Computed values

## S substituting for Si at the tetragonal WSi$_2$(110)/Ti-terminated TiN(111) coincidence interface, one impurity atom per 0.71 nm², near-coincidence match of 4:9 surface cells, in-plane rotation 0.2°, misfit accommodated by straining TiN 1.2% and 0.4%
r²SCAN results
remark: not checked against measurements; an idealized interface, with no sites tried inside the TiN; the conductor would break within itself first
energy of segregation to the TiN free surface created by fracture, from a substitutional site in bulk WSi$_2$ (negative if exothermic): -4.73 eV

## fully strained (unrelaxed in-plane) epitaxial Re layer on Au(110), 2 monolayers
r2SCAN+rVV10 results
WF: 4.84 eV
shortest interfacial bond length to substrate Au: 2.92 Å
Bader partial charge per atom in the first layer: 0.19 e
abs(μ$_{spin}$) per atom (Hirshfeld, top layer): 0.37 μB
top-layer d-band center, ε$_d$ − E$_F$: -0.82 eV

## amorphous In-Ga-Zn oxide (In:Ga:Zn = 3:1:1), O vacancy holding one H (charge 0; as H on metal; the missing O was bonded to 3 In; nearest metals In at 2.0 Å, In at 2.1 Å, In at 2.1 Å, Ga at 3.5 Å and In at 3.8 Å)
HSE06 results
remark: not checked against measurements; a learned potential made the glass; it may ionize in a larger cell
energy relative to the average of the two neighboring charge states (positive if this form is never stable): 0.18 eV

## InGaZnO$_4$ (amorphous, low density, 5.53 g/cm³), Zn atom (bonded to 4 O at 1.89 to 2.27 Å), defect-free, melt-quenched sample 6
HSE06 on r2SCAN geometries results
remark: such values missed their lab check; a learned potential made the glass
nuclear quadrupole coupling constant C_Q of ⁶⁷Zn: 46.3 MHz

## surface dissociation step CH$_2$OH* + * → HCHO* + H* on Co/Si-terminated CoSi$_2$(110)
RPBE//rev-vdW-DF2 results
remark: not checked against measurements
reaction energy at infinite separation of the adsorbed species: -0.67 eV

## amorphous In-Ga mixed oxide with a molar In-to-Ga ratio of 3:1, In atom (bonded to 5 O; to 6 O without the defect; 3.58 Å from the defect) at an O vacancy (charge 0; the missing O was bonded to 4 In; nearest metals In at 1.9 Å, In at 2.1 Å, In at 2.3 Å, In at 3.0 Å and Ga at 3.2 Å)
HSE06 on r2SCAN geometries results
remark: such values missed their lab check, which had only other elements; a learned potential made the glass; it may ionize in a larger cell
¹¹⁵In quadrupolar coupling constant C_Q: 277 MHz

## gaseous Ti(C5Me5)(OMe), name: methoxo(pentamethylcyclopentadienyl)titanium
ωB97M-V//ωB97X-D3(BJ) results
titanium 3d content of the orbital vacated by vertical electron removal: 60 %
titanium 4s content of the orbital vacated by vertical electron removal: 34 %
r$_{rms}$ of the orbital vacated on vertical ionisation: 1.6 Å

## the reaction MoHF5* → MoF5* + H* on Mo(110)
r2SCAN+rVV10//rev-vdW-DF2 results
remark: this method puts whole depositions too far uphill
reaction energy at infinite separation of the adsorbed species: -0.86 eV

## H-covered Si(001)-(2×1) whose reaction site has one C atom directly underneath, reaction Ge2H6(g) + H* → GeH3* + GeH4(g) (exchange with a surface group; the molecule's Ge atom gives one of its own H atoms to the leaving group, and takes the surface's) at a surface Si atom, periodic surface cell, 2.36 nm²
transition-state theory on ωB97M-V//r2SCAN+rVV10 with a CCSD(T) cluster correction results
remark: not checked against measurements
log k (base 10, s⁻¹) referenced to the adsorbed state, T = 800 °C: 5.6
log k (base 10, s⁻¹) referenced to the adsorbed state, T = 1000 °C: 6.9

## reaction Al(hfac)I* → Al(hfac)* + I* on Al-terminated θ-CuAl2(001), hfac: hexafluoroacetylacetonate
r2SCAN+rVV10//rev-vdW-DF2 results
remark: this method puts whole depositions too far uphill
reaction energy at infinite separation of the adsorbed species: 0.48 eV

## a-HfO$_2$ with an OH site density of 6.7 sites/nm², reaction [C4H10O3P]H* + HfCp(NMe2)3 → [C4H10O3P]Hf(C5H5)(NMe2)2* + HNMe2 (HfCp(NMe2)3 = (cyclopentadienyl)tris(dimethylamido)hafnium) at a full inhibitor layer of butylphosphonic acid (bound by BuPO3H2 + OH* → PC4H10O3* + H2O; 3.3 per nm²), 1.19 nm² periodic slab, gas held at 10 Pa
transition-state theory on ωB97M-V//r2SCAN+rVV10 results
remark: not checked against measurements; from a constrained structure, not a true saddle; one patch of a glass that a learned potential made; the top may be a constrained point on the way into the layer; with estimated vibrations
Arrhenius parameter E$_a$ for the rate constant from the adsorbed state at 250 °C: 0.08 eV
log10 of the forward rate constant from the adsorbed state (s⁻¹) at 250 °C: 7.3
log k$_b$ (base 10, backward reaction, s⁻¹) at 250 °C: 9.2
log10 of the reactive sticking coefficient at 250 °C: -3.5

## initially unpassivated aluminum (111) surface with sulfur adsorbed to an areal density of 10.9 atoms/nm², 0.83 nm^2 surface supercell
RPBE//r2SCAN+rVV10 results
remark: a rebuilt layer, which a real surface needn't reach; r2SCAN+rVV10 missed its lab check on level shifts
WF: 4.39 eV
ΔΦ relative to the unmodified surface: 0.37 eV

## free-standing single layer of 1T-PtSe$_2$ with one adsorbed gold atom
dielectric-dependent range-separated hybrid r2SCAN results
remark: such values missed their lab check
(+/0) level relative to the valence band maximum: 0.90 eV
(+/0) level's depth below the conduction band minimum: 1.57 eV
position of the +1/0 defect transition level relative to E$_{vac}$: -5.54 eV

## Ir(111)-(2×2) with 0.25 ML of O in fcc sites, Si atom (in Cl2Si; bonded to 2 Cl, and to O and Ir of the surface) of reacted SiHCl3 (split into Cl2Si (on Ir and O), H (on O) and Cl (on Ir)), adsorbed at a surface density of 0.98 × 10¹⁴ per cm²
PBEsol ΔSCF on r2SCAN+rVV10 geometries results
remark: not checked against measurements; other products may be lower
work-function-corrected Si 2p3/2 binding-energy shift (φ of the adsorbate-free surface added) relative to Si coordinated by H and 3 Cl in the free SiHCl$_3$ molecule: -2.30 eV

## the gas-phase dissociative electron attachment e⁻ + Pt(MeCp) → Pt + MeCp⁻
PBE0-D3(BJ)//ωB97X-D3(BJ) results
remark: not checked against measurements; a ground state's spin is unsure
thermodynamic threshold (T = 0 K): 1.08 eV

## γ-InSe [R3m], N on Se's site, on the 3a site with 3 In neighbours at a mean 2.65 Å
DD-RSH-CAM results
remark: this method missed its lab check
(0/-) level relative to the valence band maximum: 0.54 eV
(0/-) level's depth below the conduction band minimum: 0.90 eV

## fluorine interstitial defect in a-In-Zn-O, In/Zn = 2/1, charge -1, as a fluoride ion, with F bonded to Zn at 1.98 Å, Zn at 1.98 Å, In at 2.46 Å
r²SCAN results
remark: a learned potential made the glass
harmonic wavenumber of the highest localised defect vibration (host immobilised): 418 1/cm
Bader charge q$_{Bader}$ of that F: -0.79 e

## bare TiN(100), reaction MoF6 → MoF5* + F* at a full inhibitor layer of bis(dimethylamino)dimethylsilane (bound by SiMe2(NMe2)2 → SiC4H12N* + C2H6N*; 1.1 per nm²), 1.78 nm² cell
optB88-vdW//r2SCAN+rVV10 results
remark: not checked against measurements; from a constrained structure, not a true saddle; its electronic state is in doubt
ΔE‡ relative to the separated reactants: -3.96 eV
E$_a$ from the adsorbed state: 0.60 eV
inhibitor-induced shift in transition-state energy (inhibited minus uninhibited surface, each at its best site): 0.00 eV

## EtI adsorbed on bare Co(0001), coverage 1.19 per nm², reacted: split into C2H5 (on Co) and I (on Co), 1 I-C bond opened
vdW-DF2 results
remark: the same calculation in r2SCAN+rVV10 missed its lab check; other products may be lower
energy change on reactive adsorption of the gas-phase molecule (negative if exothermic): -1.31 eV

## aqueous [SbOCl(OH)$_4$]²⁻ ion, octahedral, S = 0
ωB97M-V/SMD//B3LYP-D4 with no outer waters results
Wiberg bond index (WBI) between Sb and Cl: 0.42
Wiberg bond order between Sb and the oxo ligand: 0.90
min. Sb–O(hydroxo) Wiberg bond order (WBO): 0.52
highest WBI among the Sb–OH bonds: 0.55

## pristine MgO (100) facet, Al atom (bonded to 3 C, and to O of the surface) of intact adsorbed AlMe3, adsorbed at a surface density of 0.71 × 10¹⁴ per cm²
HSE06 ΔSCF on r2SCAN+rVV10 geometries results
remark: not checked against measurements
XPS chemical shift of Al 2p3/2 with respect to Al bound to 3 C in gaseous trimethylaluminium: -2.55 eV

## RhZn [No. 221], geometry optimized at the r²SCAN level
LAK results
ρ₀λ product (constant mean free path approximation): 7.35 ×10⁻¹⁶ Ω m²

## H-covered Ge(001)-2×1, band of the bend of H bonded to two Ge (mixed with the bend of GeH bonded to two Ge; the lower in wavenumber of 2 such; one mode per cell) at the reacting site after the step H* + H* → H2(g) (with both atoms from the first of two neighbouring top atoms that aren't dimerised (GeH-H and GeH-H); each site atom also has an outer H), 2.6 nm² cell
r2SCAN+rVV10 results
remark: the product may have lower forms
ν̃_harm: 535 1/cm
ω$_{harm}$ (D in place of H): 378 1/cm

## monoclinic Ga$_2$O$_3$, point defect $\mathrm{Al_{Ga}}$, neutral defect on the tetrahedral Ga site
HSE06 results
radial distance R of the 3 nearest O atoms from Al: 1.77 Å
Al–O stretching force constant for the 3 nearest O neighbors: 13.4 eV/Å²
interatomic distance r(Al–O) to the 4th closest O atom: 1.80 Å
k$_{stretch}$(Al–O) for the 4th nearest O: 10.2 eV/Å²

## an isolated pair of neutral Ni and Hg atoms, lowest electronic state found, classical scattering by the repulsive part of the potential, by centre-of-mass energy
scalar-relativistic PBE0 results
remark: not checked against measurements
diffusion cross section at 100 eV: 4.62 Å²
diffusion cross section at 300 eV: 2.93 Å²
diffusion cross section at 1000 eV: 1.65 Å²
diffusion cross section at 3000 eV: 0.926 Å²

## bare W(110), Xe atom (bonded to W of the surface) of reacted XeF2 (split into Xe (on W) and 2 × F (on W)), coverage 0.88 per nm²
RPBE ΔSCF on r2SCAN+rVV10 geometries results
remark: its lab check passed, but had no case like this; other products may be lower
Xe 3d5/2 binding energy (referenced to the Fermi level, calibrated to one measured line): 670.25 eV

## gas-phase reaction InCl2(NiPr2) → InCl2(NHiPr) + propene
ωB97M(2)//PBE0-D3(BJ) results
remark: not checked against measurements
enthalpy change of the reaction at 298 K: 74.4 kJ mol⁻¹

## CO adlayer on the Al-terminated Al$_3$Ti (110) facet, cell cross-section 1.4 nm^2
rev-vdW-DF2 results
remark: not checked against measurements; the surface itself rearranges; at best metastable in rev-vdW-DF2
mean adsorption energy per adsorbate at 10.7 per nm² (negative values mean binding): -0.88 eV
mean adsorption energy per adsorbate at 12.9 per nm² (negative values mean binding): -0.81 eV

## amorphous SiO$_2$ surface bearing 4.1 OH groups per nm², reaction O-H* + (O)2WCl3* → (O)3WCl2* + HCl (later ligand exchange; following O-H* + WCl5 → O-WCl4* + HCl and then O-H* + O-WCl4* → (O)2WCl3* + HCl; the grafted W is bonded to two O of the surface), periodic surface cell, 1.45 nm²
transition-state theory on r2SCAN+rVV10 results
remark: this method missed its lab check on barriers; may be largely strain; one patch of a glass that a learned potential made
base-10 logarithm of the barrier-crossing rate constant in s⁻¹ at 100 °C: -2.2
base-10 logarithm of the barrier-crossing rate constant in s⁻¹ at 200 °C: 0.8
base-10 logarithm of the barrier-crossing rate constant in s⁻¹ at 300 °C: 2.8
base-10 logarithm of the barrier-crossing rate constant in s⁻¹ at 400 °C: 4.2

## initially unpassivated silver (100) surface with bromine adsorbed to an areal density of 18.1 atoms/nm², reaction Br(g) → Br(surface), 1.33 nm^2 surface supercell
rev-vdW-DF2//r2SCAN+rVV10 results
remark: r2SCAN+rVV10 missed its lab check; a rebuilt layer, which a real surface needn't reach
mean energy change of the reaction on going from zero to this coverage: -2.40 eV

## amorphous In-Ga-Zn-O (In:Ga:Zn = 2:1:3), O atom (neighbours Ga at 1.80 Å (which has 4 O), In at 2.15 Å (5 O), In at 2.19 Å (5 O); 2.53 Å from the defect) at an O vacancy holding one H (charge +1; as H on metal; the missing O was bonded to 1 In, 2 Ga and 1 Zn; nearest metals Ga at 1.8 Å, Zn at 2.0 Å, Ga at 2.3 Å, In at 2.6 Å and In at 3.3 Å)
LAK on r2SCAN geometries results
remark: such values missed their lab check; a learned potential made the glass
¹⁷O C_Q: 5.25 MHz
electric field gradient asymmetry parameter: 0.49

## the aqueous cleavage of the Si-N bond of Si(OSiH3)3-NHSiH3 (a cluster model of silicon oxynitride) by HF2⁻, 3 further explicit waters, etchant at 1 mol/L, associative path
r2SCAN-D4/SMD//B3LYP-D4 results
remark: this method missed its lab check
Gibbs free energy of the reactant complex relative to the separated reactants at 25 °C: 25.8 kJ mol⁻¹
Gibbs free energy change at 25 °C from the separated reactants to transition state 1 (Si-F bond-forming step): 40.1 kJ mol⁻¹
relative free energy ΔG of the adduct IM1 at 25 °C (separated reactants taken as zero): 25.3 kJ mol⁻¹
Gibbs free energy of the second transition state (H transfer) relative to the separated reactants at 25 °C: 33.6 kJ mol⁻¹
ΔG of the second intermediate vs. separated reactants (adduct, 25 °C): 7.8 kJ mol⁻¹
Gibbs free energy of TS3 (Si-N bond cleavage) relative to the separated reactants at 25 °C: 23.3 kJ mol⁻¹